Task: estimate the r²SCAN result for RuGe4 in P3121.
Answer: ρ_calc 7.472 g/cm^3, mean NN distance 2.519 Å, a-axis length 6.177 Å, lattice parameter c 7.901 Å and avg. NN distance at the Ru site (8 neighbors) 2.534 Å

Task: estimate the r²SCAN result for Ta2Se5 in Cmmm.
Answer: ρ_calc 6.322 g/cm^3, mean NN distance 2.502 Å, a-axis length 5.136 Å, length of lattice vector b 15.55 Å, lattice parameter c 4.977 Å and average first-shell bond length around the Se site 2.541 Å

Task: estimate the r²SCAN result for W5V3 in Cmmm.
Answer: ρ_calc 14.96 g/cm^3, mean NN distance 2.672 Å, a-axis length 6.200 Å, length of lattice vector b 8.778 Å, lattice parameter c 4.374 Å and average first-shell bond length around the W site 2.781 Å

Q: What does r²SCAN give for Ga4As3Sb in P-43m?
A: The ρ_calc is 5.360 g/cm^3, the mean NN distance is 2.493 Å, the a-axis length is 5.787 Å and the avg. NN distance at the Sb site (4 neighbors) is 2.589 Å.